Compound & Symmetry & Method & Result \\
\hline
Fe$_{2}$RhAu & I4/mmm & r²SCAN & m(Fe) 3.25 μB; m(Rh) 0.83 μB; m(Au) 0.14 μB \\
CsMgPO$_{4}$ (cesium magnesium phosphate) & Pnma & r²SCAN & electron effective mass along the a axis 0.45 m0; electron effective mass m$_{e}$* along the c direction 0.47 m0; effective electron mass in the b direction 0.48 m0 \\